Computed values

Compound, Case, Theory, Remark, Core-level Sn 3d5/2 binding-energy shift (relative to the substrate's own line) [eV], Initial-state part of the Sn 3d5/2 shift (relative to the substrate's own line) [eV], Final-state (screening) part of the Sn 3d5/2 shift (relative to the substrate's own line) [eV]
hydroxylated rutile SnO2(110) with 4.7 terminal and 4.7 bridging OH per nm², "Sn atom (in C2H8NOSn; bonded to O and N, and to 3 O of the surface) of the adsorbed product of the step (O)2Sn(NMe2)2* + H2O → (O)2Sn(NMe2)(OH)* + HNMe2 (earlier: Sn(NMe2)4 binds at O-H and loses NMe2 as HNMe2, then the grafted group loses NMe2 as HNMe2 to another O-H), at a coverage of 0.78/nm²", r2SCAN ΔSCF on r2SCAN+rVV10 geometries, "its lab check passed, but had no case like this; one NMe2 had taken a further hydrogen beforehand, which the equation doesn't show; the product may have lower forms", 0.42, 0.21, 0.21